We ran DFT-r2SCAN on BaIn in Pmma and found that its absorption of a small sphere in water (400 to 700 nm) is 18 μm²/μm³ and its absorption of a small sphere in water (700 to 1350 nm) is 6.8 μm²/μm³.

When Li5N3Ni3 in P-62m is calculated with DFT-r2SCAN, the absorption of a small sphere in water (400 to 700 nm) is 17 μm²/μm³ and the absorption of a small sphere in water (700 to 1350 nm) is 4.5 μm²/μm³.